Simulation summary

| crystal | system | method | remark | result |
|---|---|---|---|---|
| free pair of neutral manganese and arsenic atoms | collision: head-on, energy: CM frame, electronic state: lowest found | scalar-relativistic LDA | not checked against measurements | minimum approach distance at an energy of 1000 eV 0.543 Å; minimum approach distance at an energy of 3000 eV 0.3835 Å |
| an isolated pair of neutral H and B atoms | lowest electronic state found, head-on collision, by centre-of-mass energy | scalar-relativistic PBE0 | not checked against measurements | minimum approach distance at an energy of 1000 eV 0.0550 Å |